Computed values

- Cs2ThI6 (#164), (10-10) surface plane, 21.7 Å slab: HSE06 calculated VBM–CBM gap 4.13 eV
- LaOAt (#129): HSE06+D3 calculated VBM–CBM gap 4.25 eV
- Sr2Pd (#140), (1 0 1) surface plane, 10.1 Å slab: HSE12s calculated VBM–CBM gap 0.00 eV
- PdAuIn2, (110) film, thickness of about 12 Å, with substitution of the outermost In by Cu: HSE06 calculated VBM–CBM gap 0.00 eV
- ZrNbAlC (P-3m1), (11-20) surface, 8.0 Å film: MVS calculated VBM–CBM gap 0.00 eV
- Ga4AlP3As2 (#160), (11-20) surface plane, 3.9 Å slab: HISS+SOC calculated VBM–CBM gap 2.78 eV
- Ag8In3 (C2/m), (110) surface, 3.7 Å film: GGA-PBEsol calculated VBM–CBM gap 0.00 eV
- Ba2In3Bi2 (#12), (1 0 0) surface plane, 5.8 Å slab: HSE12s calculated VBM–CBM gap 0.00 eV
- Ti2Co3Ga (#164), (10-10) surface plane, 7.1 Å slab: GGA-PBEsol calculated VBM–CBM gap 0.00 eV
- MoRu3Al2 (#123): HSE06 calculated VBM–CBM gap 0.00 eV
- Cu3NiTe4 (#215): HSEsol calculated VBM–CBM gap 0.00 eV
- TaMo (#12): r²SCAN calculated VBM–CBM gap 0.00 eV
- Ti5Ru3, (110) film, thickness of about 9 Å, with substitution of the outermost Ru by Ni: GGA-PBEsol calculated VBM–CBM gap 0.00 eV
- half-Heusler YbPdBi: r²SCAN calculated VBM–CBM gap 0.00 eV
- Sc5Bi (#65), (1 0 0) surface plane, 6.7 Å slab: LDA calculated VBM–CBM gap 0.00 eV
- Nb4Au (#12), (0 0 1) surface plane, 16.2 Å slab: r²SCAN calculated VBM–CBM gap 0.00 eV
- YCo2Si2 (#139), (1 0 0) surface plane, 11.5 Å slab: r²SCAN calculated VBM–CBM gap 0.00 eV
- CaPb (P4/mmm), (110) surface, 15.1 Å film: HSE06 calculated VBM–CBM gap 0.00 eV
- BiSF (#62), sheet, number of layers: 1: HISS+SOC calculated VBM–CBM gap 2.54 eV
- GeCr2VSeS5 (#1): HSE06 calculated VBM–CBM gap 0.00 eV
- HfPt3S8 (#12), sheet, number of layers: 1: HISS calculated VBM–CBM gap 2.42 eV
- VIr2 (I41/amd), (001) surface, 17.3 Å film: v2-sregTM calculated VBM–CBM gap 0.00 eV
- MnPt2O6 (#162): HSE06 calculated VBM–CBM gap 2.30 eV
- USiSe (I4/mmm), (100) surface, 5.8 Å film: LDA calculated VBM–CBM gap 0.00 eV